First-principles data

When PdFeCoNi in No. 47 is calculated with revPBE, the DOS within ~0.4 eV of E_F is 0.777 states/eV per atom, the spin polarisation near the Fermi level is -61.10 % and the highest spin magnetic moment among all atomic sites is 2.961 μ_B.
We ran HSE06@PBE on a two-dimensional (2D) nanosheet of MoSe₂ (remark: doubtful: the step to a band edge, which was taken from another method's bands, may not hold here) and found that its computed bandgap energy is 2.11 eV.
When ordered ZrTa₀.₅Nb₀.₅CN in No. 6 (1/1 superlattice) is calculated with PET-OMat-S (machine-learned potential), the bulk modulus B is 256 GPa.
We ran GGA-PBEsol on Pt₃PdSi₄ in No. 6 and found that its formation energy per atom is -0.71 eV atom⁻¹.